DFT results

Al₂AgTi [P6̄m2] / PBEsol / heat of formation -0.24 eV atom⁻¹